Computed values

[r2SCAN meta-GGA] Ni3CoLa4Ca2 (space group Cm): mean bond length at the Ni site for 9-fold coordination = 2.919 Å, mean bond length at the Co site for 9-fold coordination = 2.905 Å
[r2SCAN meta-GGA] Ga4NP2As (space group Pm): cell length a = 6.097 Å, cell length b = 3.715 Å, lattice parameter c = 6.459 Å, D_calc = 4.879 g/cc, average nearest-neighbor distance = 2.176 Å, lattice parameter β (conventional cell) = 90.34 deg